Computed values

optB88-vdW//rev-vdW-DF2 predicts that the surface reaction CH3NH2_ads → CH2NH2_ads + H_ads on single-crystal Mo(111) (remark: not checked against measurements) has a reaction energy E_rxn, non-interacting separate adsorbates of -0.24 eV.

r²SCAN+rVV10//rev-vdW-DF2 gives CH2C(O)O(a) → CH2(a) + CO2(a) on the ruthenium (0001) surface (remark: not checked against measurements) a reaction energy E_rxn, non-interacting separate adsorbates of 0.27 eV.